Computed values

1. (0001) face of alpha-quartz SiO₂ bearing 9.7 geminal silanols per square nanometer, etch step (*O)2SiF2 + H2O(g) + H2O(g) → (*O)SiF2(OH) + *OH + H2O(g) (H2O breaking the Si-O back bond, with a second H2O as the proton's relay), lateral cell size: 1.44 nm²: HSE06-D3(BJ)//r2SCAN+rVV10 with a ωB97M-V cluster correction (remark: not checked against measurements; a better way to the gas may need less) desorption energy of the gas-phase product 0.59 eV
2. gas-phase dissociative ionization e⁻ + AlH2Me → AlHMe + H⁺ + 2 e⁻: PBE0-D3(BJ)//ωB97X-D3(BJ) (remark: not checked against measurements) thermochemical threshold Eth(0 K) 17.03 eV
3. gas-phase reaction Ga(NEt2) → Ga(NHEt) + C2H4: PBE0-D3(BJ) (remark: not checked against measurements) reaction enthalpy change, ΔH_rxn (298 K) 93.6 kJ/mol, ΔS(298 K, 1 bar) for the reaction 178 J/(mol K)
4. free pair of neutral phosphorus and manganese atoms, energetically most favorable electronic state identified: scalar-relativistic r2SCAN energy of the HOMO with the atoms 0.5 Å apart -3.63 eV, energy of the HOMO with the atoms 0.6 Å apart -5.20 eV, energy of the HOMO with the atoms 0.7 Å apart -5.49 eV, energy of the HOMO with the atoms 0.8 Å apart -4.41 eV, energy of the HOMO with the atoms 0.9 Å apart -3.85 eV, energy of the HOMO with the atoms 1 Å apart -3.10 eV
5. SiCl₄ on the 2×1 reconstructed Si(100) surface terminated by one Br per dimer atom, molecular adsorption, coverage 0.85 nm⁻²: rev-vdW-DF2//r2SCAN+rVV10 (remark: not checked against measurements) Ead (negative values indicate attraction to the surface) -0.27 eV
6. amorphous Si3N4 with 4.3 NH2 and 4.3 NH per nm², reaction [C4H10O3Si]H* + RuO4 → [C4H10O3Si]ORuO2(OH)* at a full inhibitor layer of butyltrihydroxysilane (bound by Si(nBu)(OH)3 + NH2* → SiC4H11O3* + NH3; 3.4 per nm²), 1.16 nm² cell, gas at 10 Pa: transition-state theory on optB88-vdW//r2SCAN+rVV10 (remark: not checked against measurements; its edge-sharing tetrahedra may be unusually reactive; one patch of a glass that a learned potential made; the slab has a lower form; with estimated vibrations) Arrhenius activation energy Ea with the adsorbed state as initial state, T = 250 °C 0.80 eV, log10(k/s⁻¹) from the adsorbed state at 250 °C 4.2, common logarithm of the rate coefficient for the reverse process (per second) at 250 °C -1.5, log10 of the reactive sticking coefficient at 250 °C -7.2
7. non-polar orthorhombic (Pbcn) Hf0.5Zr0.5O2 with Te on 12.5% of the cation sites, stress-free, one quasi-random Hf14Zr14Te4O64 cell: r2SCAN+rVV10 average Bader charge of Te 2.49 e, average Bader charge of Hf 2.73 e, average Bader charge of Zr 2.69 e, average Bader charge of O -1.34 e
8. the gas-phase dissociation HfH(iPr)3⁺ (rearranged) → HfH(iPr)2 + iPr⁺: ωB97M-V//ωB97X-D3(BJ) (remark: not checked against measurements) dissociation energy (T = 0 K) 3.16 eV
9. tetragonal P42/nmc HfO₂ with Al substituting 6.25% of the cation sites and charge-compensating vacancies on 1.56% of the O sites, lattice-matched to the polar phase's (001) plane under 0% biaxial strain, own minimum-energy orientation, cation disorder from a single Hf₃₀Al₂O₆₃ SQS: LDA (remark: not checked against measurements; the tetragonal cell is distorted, and is tetragonal only on average) shortest lattice parameter of the pseudocubic cell 4.959 Å, intermediate edge length of the pseudocubic cell 5.008 Å, longest pseudocubic lattice parameter 5.167 Å
10. orthorhombic antipolar ZrO₂ (space group No. 61, Pbca) containing germanium on 6.25% of its cation sites, lattice-matched to the polar phase's (001) plane under -1% biaxial strain, own minimum-energy orientation, cation disorder from a single Zr₃₀Ge₂O₆₄ SQS: PBEsol (remark: not checked against measurements) energy relative to the polar orthorhombic Pca2_1 film 6.3 meV per formula unit
11. α-Al2O3 in R-3c, In on Al's site, neutral, 1e20 defects/cm³: PBEsol (partly with r2SCAN force constants) + T-matrix and Boltzmann transport (remark: the same calculation in r2SCAN missed its lab check) mean defect-induced phonon scattering rate at 2 THz 1.5 ns⁻¹, mean defect-induced phonon scattering rate at 3 THz 18 ns⁻¹, mean defect-induced phonon scattering rate at 4 THz 260 ns⁻¹, mean defect-induced phonon scattering rate at 6 THz 110 ns⁻¹, mean defect-induced phonon scattering rate at 8 THz 88 ns⁻¹, mean defect-induced phonon scattering rate at 12 THz 110 ns⁻¹
12. bare monoclinic-phase HfO₂ (001) substrate, surface Hf atom (bonded to 4 O, and to O of the adsorbate; 0.8 Å below the adsorbate-free surface's top heavy atom) beside intact adsorbed MoO2Cl2, adsorption density 0.95 nm⁻²: HSE06 ΔSCF on r2SCAN+rVV10 geometries (remark: its lab check passed, but had no case like this; the surface is metastable, as it has a lower form; partly dissociated, with a bond stretched by over 18%; its calibration, in a metal, may not carry over; at best metastable, as a reacted form is lower; a bond of the surface opens; less sure for a transition metal in a compound) hafnium 4f7/2 ionisation energy referred to the adsorbate-free surface's vacuum level after calibration against a single measured line 21.98 eV